Simulation summary

According to r2SCAN meta-GGA, L12 MnNi3 has a magnetization M of 1.39 Bohr magnetons per atom. Experiment gives it a saturation moment per atom of 1.1 μB (Cu3Au type, 0 K, ordered state).
At the r2SCAN meta-GGA level, ScHfRuCo [P4mm] shows a magnetization M of 0.10 Bohr magnetons per atom.
At the DFT (PBEsol) level, CoNiPt2 [Pmmm] (1 + 1 superlattice) shows a magnetization M of 0.81 Bohr magnetons per atom.
At the rev-vdW-DF2 level, Ni3Cd [P63/mmc] shows a magnetization M of 0.27 Bohr magnetons per atom.